First-principles data

formula	system	method	remark	NQCC C_Q for ¹⁷O [MHz]
am-InGaZnO4	O atom (bonded to 1 In, 1 Ga and 2 Zn; 3.88 Å from the defect) at an O vacancy (charge +2; the missing O was bonded to 1 In, 1 Ga and 1 Zn; nearest metals In at 2.1 Å, Ga at 2.3 Å, Zn at 2.4 Å, In at 3.0 Å and In at 3.4 Å)	LAK on r2SCAN geometries	such values missed their lab check; a learned potential made the glass	-3.18
a-InGaZnO (In:Ga:Zn = 2:1:1)	O atom (bonded to 1 In, 1 Ga and 1 Zn; to 1 In, 1 Ga and 2 Zn without the defect; 2.57 Å from the defect) at an O vacancy holding one H (charge -1; as H on metal; the missing O was bonded to 2 In and 2 Zn; nearest metals Zn at 1.5 Å, In at 2.1 Å, In at 2.2 Å, Zn at 2.4 Å and In at 3.4 Å)	LAK on r2SCAN geometries	such values missed their lab check; a learned potential made the glass; it may ionize in a larger cell; metals trap two of the electrons, and in HSE06 such forms are almost never as stable as charge +1	5.31